Calculated properties

[r2SCAN meta-GGA] epsilon-NiIn (P6/mmm), (10-10) surface, ending in half a plane of NiIn over In: work function Φ = 4.20 eV
[r2SCAN meta-GGA] Zr2PbC MAX phase(0001) slab, top layer Pb, then Zr: work function Φ = 4.87 eV